Calculated properties

compound	symmetry	functional	direct-transition absorption onset at α = 1 × 10⁴ cm⁻¹ [eV]	calculated energy difference ΔE (absorption onset minus band gap) [eV]	direct-transition absorption onset at α = 10 × 10⁴ cm⁻¹ [eV]	589 nm absorption coefficient due to k-conserving transitions [per μm]	photovoltaic efficiency limit of a 0.5 μm film from direct optical transitions [%]
Li₄VN₃	Ibca	r²SCAN shifted to the HSE06 gap	3.32	0.25	3.42	0.00	2.1
PbC2O4·2H2O	Pnma	r²SCAN+rVV10 shifted to the HSE06 gap	4.46	0.14	5.88	0.00	0.0